Computed values

a-InGaZnO<sub>4</sub>, Zn atom (bonded to 4 O; 3.93 Å from the defect) at an O vacancy holding one H (charge -1; as H on metal; the missing O was bonded to 3 In and 1 Ga; nearest metals In at 2.1 Å, In at 2.3 Å, Ga at 2.4 Å, In at 2.6 Å and Ga at 3.7 Å)
functional: r2SCAN
remark: such values missed their lab check; a learned potential made the glass; metals trap two of the electrons, and in HSE06 such forms are almost never as stable as charge +1
quadrupole coupling C_Q of ⁶⁷Zn: -17.9 MHz
field-gradient asymmetry η: 0.76